CdIn2SiAs4 (I-42m) by PBEsol -> wavenumber of the lowest-lying optical phonon at the Brillouin zone centre (negative if imaginary) 46.21 cm⁻¹, orientation-averaged phonon thermal conductivity at room temperature 8.095 W/mK, lattice thermal conductivity perpendicular to the c axis at room temperature 8.267 W/mK, lattice thermal conductivity parallel to c (300 K) 7.753 W/mK, mean κ_lat of the monoisotopic crystal at room temperature 8.174 W/mK
ordered In0.2Al0.8P (Imm2), shear strain of +6.75% between the [100] and [001] directions by r2SCANh -> calculated lowest direct bandgap 2.211 eV
Ca2Pd3As (R-3m) by PBEsol -> cell volume per atom 18.3 Å³ per atom
AlSbSe3 (C2/m), fixed AlAsSe3 cell by r2SCAN+D3(BJ) (remark: without LO-TO splitting) -> maximum zone-center phonon frequency (no LO-TO splitting) 393 cm⁻¹